[r2SCAN on HSE06 geometries] corundum (Al₂O₃), arsenic substitutional on aluminum, charge -1, spin 1/2, about C3 symmetry, nucleus: Al with 6 O at 1.87 to 1.98 Å, 3.19 Å from the atom with the most spin: ²⁷Al CQ = 2.23 MHz, net unpaired spin inside the atomic Voronoi polyhedron = 0.009 electrons
[r2SCAN on HSE06 geometries] wurtzite AlN in P63mc, vacancy of Al next to a vacancy of N, charge +1, spin 1/2, about C1 symmetry, nucleus: Al with 4 N at 1.88 to 1.90 Å, 4.62 Å from the atom with the most spin: ²⁷Al CQ = 1.80 MHz, net unpaired spin inside the atomic Voronoi polyhedron = 0.004 electrons
[DD-PBE0 on HSE06 geometries] indium gallium zinc oxide (InGaZnO₄) in P2/m, defect pair of an aluminum substitutional on gallium and a gallium monovacancy, Ga and Zn ordered in rows, charge -2, spin 1/2, about Cs symmetry, nucleus: Al with 5 O at 1.81 to 1.91 Å, part of the defect, 1.83 Å from the atom with the most spin (remark: the sign means little, as η is near 1): ²⁷Al CQ = 6.49 MHz
[DD-PBE0 on HSE06 geometries] beta-Si₃N₄, defect pair of an aluminum substitutional on silicon and a nitrogen monovacancy, charge -1, spin 1/2, on the N site with 3 Si at a mean 1.73 Å, about Cs symmetry, nucleus: Al with 3 N at 1.87 to 1.89 Å, part of the defect, 2.72 Å from the atom with the most spin: ²⁷Al CQ = 3.12 MHz, net unpaired spin inside the atomic Voronoi polyhedron = 0.089 electrons